Simulation summary

Calculations on NaAlP2S6 [Fdd2] with r2SCAN yield a highest electromechanical coupling k² in the thickness-shear mode of 1.0 %, a maximum e31,f of a clamped film of 0.12 C/m2 and a maximum energy harvesting figure of merit of 0.29 GPa.

With r2SCAN, we obtain for zinc-blende beryllium monosulfide a highest electromechanical coupling k² in the thickness-shear mode of 1.0 %, a maximum e31,f of a clamped film of 0.24 C/m2 and a maximum energy harvesting figure of merit of 0.9 GPa.

Calculations on cubic TiCoBi [F4̄3m] with r2SCAN yield a highest electromechanical coupling k² in the thickness-shear mode of 17.1 %, a maximum e31,f of a clamped film of 2.35 C/m2 and a maximum energy harvesting figure of merit of 17.8 GPa.

With r2SCAN, we obtain for tetragonal LaAgMo₂O₈ (silver lanthanum double molybdate) [I4̄] a highest electromechanical coupling k² in the thickness-shear mode of 2.0 %, a maximum e31,f of a clamped film of 0.37 C/m2 and a maximum energy harvesting figure of merit of 1.2 GPa.

With r2SCAN+U and HSE06, we obtain for tetragonal CaAgFeF₆ [P4₂nm] a highest electromechanical coupling k² in the thickness-shear mode of 0.3 %, a maximum e31,f of a clamped film of 0.11 C/m2 and a maximum energy harvesting figure of merit of 0.21 GPa.

With r2SCAN, we obtain for orthorhombic SrLaGa₃O₇ [Cmm2] a highest electromechanical coupling k² in the thickness-shear mode of 4.9 %, a maximum e31,f of a clamped film of 0.66 C/m2 and a maximum energy harvesting figure of merit of 3.8 GPa.

Calculations on monoclinic Li₂CoGeS₄ [Pc] with r2SCAN and HSE06 yield a highest electromechanical coupling k² in the thickness-shear mode of 1.3 %, a maximum e31,f of a clamped film of 0.19 C/m2 and a maximum energy harvesting figure of merit of 0.56 GPa.

Calculations on trigonal SrPdRhO₆ [P312] with r2SCAN and HSE06 yield a highest electromechanical coupling k² in the thickness-shear mode of 0.6 %, a maximum e31,f of a clamped film of 0.33 C/m2 and a maximum energy harvesting figure of merit of 0.57 GPa.